Computed values

ferroelectric Pca2_1 ZrO2(111) film sandwiched between Ru(0001) electrodes under short-circuit conditions, 6 cation planes thick, hcp Ru strained to fit the film, abrupt single-domain model, polarization counted from cubic fluorite, with 1/2 H added for each outermost cation at its top interface, polarized toward the top interface by LDA on r²SCAN+rVV10 geometries (remark: not checked against measurements) -> top-interface CBO shift from the stoichiometric-interface value -0.12 eV
a shorted capacitor of polar (Pca21) Hf0.5Zr0.5O2 (001) between W(110) electrodes, 8 cation planes thick, ordered alloy, bcc W strained to fit the film, abrupt single-domain model, polarization counted from cubic fluorite, with Y in place of all the outermost cations and 1/2 O removed for each outermost cation at its top interface, polarized toward the top interface by LDA on r²SCAN+rVV10 geometries (remark: not checked against measurements) -> top-interface CBO shift from the stoichiometric-interface value -0.90 eV
ferroelectric Pca2_1 ZrO2(001) film sandwiched between W(110) electrodes under short-circuit conditions, 8 cation planes thick, bcc W strained to fit the film, abrupt single-domain model, polarization counted from cubic fluorite, with 1/2 N added for each outermost cation at its top interface, polarized away from the top interface by RPBE on r²SCAN+rVV10 geometries (remark: not checked against measurements) -> top-interface CBO shift from the stoichiometric-interface value -0.09 eV
ferroelectric Pca2_1 HfO2(111) film sandwiched between Ru(0001) electrodes under short-circuit conditions, 6 cation planes thick, hcp Ru strained to fit the film, abrupt single-domain model, polarization counted from cubic fluorite, with 1/2 N added for each outermost cation at its top interface, polarized away from the top interface by r²SCAN+rVV10 (remark: not checked against measurements) -> top-interface CBO shift from the stoichiometric-interface value 0.37 eV
a shorted capacitor of polar (Pca21) HfO2 (001) between Mo(110) electrodes, 8 cation planes thick, bcc Mo strained to fit the film, abrupt single-domain model, polarization counted from cubic fluorite, with 1/2 O removed for each outermost cation at its top interface, polarized toward the top interface by LDA on r²SCAN+rVV10 geometries (remark: not checked against measurements) -> top-interface CBO shift from the stoichiometric-interface value -1.24 eV
a shorted capacitor of wurtzite Al0.67Sc0.33N (0001) between Mo(110) electrodes, 8 cation planes thick, ordered alloy with zigzag chains of the rarer cation, bcc Mo strained to fit the film, single domain, with Ga in place of all the outermost cations at its top interface, polarized away from the top interface by RPBE on r²SCAN+rVV10 geometries (remark: not checked against measurements; an interface reacted) -> top-interface CBO shift from the stoichiometric-interface value -0.38 eV
a shorted capacitor of polar (Pca21) Hf0.5Zr0.5O2 (001) between O-ended RuO2(100) electrodes, 8 cation planes thick, ordered alloy, rutile RuO2 strained to fit the film, abrupt single-domain model, polarization counted from cubic fluorite, with 1/2 H added for each outermost cation at its top interface, polarized toward the top interface by RPBE on r²SCAN+rVV10 geometries (remark: not checked against measurements; an electrode reconstructed; sensitive to spin; sensitive to spin in the reference capacitor; the reference film became distorted at an interface) -> top-interface CBO shift from the stoichiometric-interface value 0.10 eV
P4mm PbTiO3(001) slab between two RuO2-terminated SrRuO3(001) electrodes held at the same potential, N = 17 cation planes, PbO-ended film, epitaxially strained cubic perovskite SrRuO3 electrodes, abrupt interfaces, one polar domain, 100% La on the outermost cation sites at the top interface, P down (away from the top interface) by r²SCAN+rVV10 (remark: not checked against measurements; sensitive to spin; carriers spilled into the film in r2SCAN+rVV10, so barriers and fields reflect a pinned band edge, not the interface; a band edge is near the Fermi level in r2SCAN+rVV10, so carriers may spill into the film in the reference capacitor) -> top-interface CBO shift from the stoichiometric-interface value -0.57 eV
ferroelectric t-PbTiO3(001) (P4mm) between (001)-oriented platinum plates with no voltage across them, TiO2-terminated, 17 cation planes thick, fcc Pt electrodes lattice-matched to the film, sharp monodomain model, top interface's terminal cations fully replaced by Al, P pointing up, toward the top interface by PBEsol on r²SCAN+rVV10 geometries (remark: not checked against measurements; carriers spilled into the film in r2SCAN+rVV10, so barriers and fields reflect a pinned band edge, not the interface) -> top-interface CBO shift from the stoichiometric-interface value -0.31 eV
shorted metal/AlN/metal structure ((0001)-oriented wurtzite film, Ru(0001) electrodes), 8 cation planes thick, hcp Ru strained to fit the film, abrupt single-domain model, with 1 N added for each outermost cation at its top interface, polarized away from the top interface by PBEsol on r²SCAN+rVV10 geometries (remark: not checked against measurements; sensitive to the k-mesh in the reference capacitor) -> top-interface CBO shift from the stoichiometric-interface value 0.24 eV
shorted thin-film capacitor of wurtzite-structured Al0.67Sc0.33N(0001) with Ti-terminated TiN(111) as top and bottom electrodes, 8 cation planes thick, ordered alloy with zigzag chains of the rarer cation, rock-salt TiN strained to fit the film, single domain, with Mg in place of all the outermost cations at its top interface, polarized away from the top interface by r²SCAN+rVV10 (remark: not checked against measurements; the electrode is strained by up to 5.6%) -> top-interface CBO shift from the stoichiometric-interface value 0.88 eV